Computed values

Within r2SCAN meta-GGA, ZnV2O4 in Fd-3m is found to have a mass per unit volume of 5.26 g/cm^3, a signed distance to the hull of all other phases (positive above) of -38 meV atom⁻¹ and a cohesive energy per atom of 5.57 eV per atom. Experimentally, ZnV2O4 (Fd-3m) has a density of 5.16 g/cm³ (spinel, X-ray density).
Within the study of a defect (r2SCAN+rVV10, against HSE06's band edges), the Al interstitial in Ag₂CuPTe₄ in I-4 is found to have an E_f(defect) at E_F = (E_V + E_C)/2 for the most favorable chemical potentials of 2.11 eV and an energy to form the interstitial from its elemental reservoir at a mid-gap Fermi level of 0.64 eV.
ScZrNi₂Sn₂ in R3m was studied in r2SCAN meta-GGA, where its formation energy per atom equals -0.69 eV per atom.
Within r2SCAN+rVV10, K₂Ca₂Si₂O₇ in C2/m is found to have a K_0 of 83 GPa.
Within r2SCAN meta-GGA, Sr₂Zr₇O₁₆ in R-3 is found to have a mass per unit volume of 5.57 g/cm^3, a signed distance to the hull of all other phases (positive above) of -5 meV atom⁻¹ and a cohesive energy per atom of 7.24 eV per atom.
ordered Sn₀.₀₆₂₅Si₀.₉₃₇₅F₄ in P-43m was studied in rev-vdW-DF2, where its net magnetization equals 0.00 μB per atom.
Within r2SCAN+rVV10, rocksalt GeTe (remark: with spin-orbit coupling) is found to have a signed distance to the hull of all other phases (positive above) of 52 meV atom⁻¹.
the (10-10) Sr₃AsP₂ surface in P-62m was studied in the study of adsorption in HSE06 (starting from r2SCAN's structures), where its O adsorption energy (HSE06) equals -0.39 eV, its S adsorption energy (HSE06) equals -1.58 eV and its oxygen adsorption energy minus sulfur adsorption energy with the HSE06 hybrid functional equals 1.20 eV.
Within r2SCAN meta-GGA, MAX-phase Mo₂GaC is found to have a mass per unit volume of 8.58 g/cm^3, a signed distance to the hull of all other phases (positive above) of 46 meV atom⁻¹, a cohesive energy per atom of 5.55 eV per atom and a Fermi-level density of states of 0.54 per eV per atom. Experiment gives Mo2GaC (P63/mmc) a density of 8.79 g/cm³ (theoretical density from lattice parameters).
Sr2La2O5 in Cmce was studied in r2SCAN meta-GGA, where its ε_elec from r2SCAN equals 4.23.
Within r2SCAN meta-GGA, Mg₆Al₇ in R-3m is found to have a K_0 of 61 GPa.
Within r2SCAN+U+rVV10, without spin-orbit coupling, averaged at 300 K, over all directions, wolframite-type MnMoO₄ is found to have an average effective mass of holes of 4.48 m_0.